First-principles data

Formula, Symmetry, Theory, Permittivity at 633 nm (ε1), Permittivity at 633 nm (ε2)
monoclinic Ag3 Pt1 Sr2, "Cm, #8", DFT-r2SCAN, -2.9, 17
rhombohedral Ge1 La2 Ru3, "R-3m, #166", DFT-r2SCAN, -4.6, 22